Calculated properties

With GGA-PBEsol, we obtain for Na1 O4 Se1 (space group P-1) a cell volume per atom of 14.4 Å3/atom.